{"formula": "4H-SiC", "case": "Ta incorporated on the C sublattice (Ta_{C}), 4H structure, tantalum off-center at the quasicubic carbon site, in the +1 charge state", "xc": "DFT-HSE06", "remark": "from a small supercell, whose images affect the defect strongly", "on-site force constant of Ta (softest direction) [eV/Å²]": 18.8, "on-site force constant of Ta (intermediate direction) [eV/Å²]": 37.9, "on-site force constant of Ta (stiffest direction) [eV/Å²]": 38.4}
{"formula": "zinc-blende GaAs", "sg": "F-43m", "case": "Ta on Ga's site, neutral, 2 unpaired electrons", "xc": "DFT-r2SCAN", "on-site force constant of Ta (in any direction) [eV/Å²]": 15.7}